Computed values

compound & symmetry & system & functional & remark & result \\
\hline
GaAl3As2PSb & Pm, monoclinic & -0.5% (001) biaxial strain & GGA-PBEsol & - & energy relative to the unstrained structure 0.552 meV atom⁻¹; ⟨σ_∥⟩ (tension positive) -0.753 GPa \\
Pb2SeTe & Pmm2 & +2.4% uniaxial strain along [010], other dimensions held & GGA-PBEsol & - & energy relative to the unstrained structure 6.310 meV atom⁻¹; uniaxial stress σ (positive in tension) 2.566 GPa \\
Sr6S5Se & C2/m & +2.25% biaxial strain in the (001) plane, other dimensions held & HSE & doubtful: two programs disagree under PBEsol & energy relative to the unstrained structure 9.945 meV atom⁻¹ \\
CsMg4PAs2 & P4/mmm, tetragonal & +2% biaxial (100) strain at constant perpendicular cell length & vdW-DF3-opt1 & - & energy relative to the unstrained structure 4.660 meV atom⁻¹; ⟨σ_∥⟩ (tension positive) 1.413 GPa \\
β-Sn & I41/amd & -3.6% uniaxial strain along [100], other dimensions held & TM & doubtful & energy relative to the unstrained structure 12.56 meV atom⁻¹ \\
Ti3Cu4 & I4/mmm & +0.5% uniaxial strain along [001] & MACE-MPA-0 (machine-learned potential) & - & energy relative to the unstrained structure 0.139 meV atom⁻¹; uniaxial stress σ (positive in tension) 0.619 GPa \\
K2S & Fm-3m & +3% uniaxial strain along [111], other dimensions held & GGA-PBEsol & - & energy relative to the unstrained structure 2.649 meV atom⁻¹; uniaxial stress σ (positive in tension) 0.883 GPa \\
B2Al4P5As & P3m1, trigonal & +1.5% biaxial (0001) strain at constant perpendicular cell length & AM05 & - & energy relative to the unstrained structure 5.054 meV atom⁻¹; ⟨σ_∥⟩ (tension positive) 2.958 GPa \\